HSE06-D3(BJ)//r2SCAN+rVV10 with a CCSD(T) cluster correction run on α-cristobalite SiO2(101) with 4.9 single silanols per nm², etch step (*O)3SiF + HF(g) + H2O(g) → (*O)2SiF2 + *OH + H2O(g) (HF breaking the Si-O back bond, with H2O as the proton's relay; biaxially strained by -2%), 1.57 nm² cell (remark: not checked against measurements; a better way to the gas may need less) finished: desorption energy of the gaseous product = 0.67 eV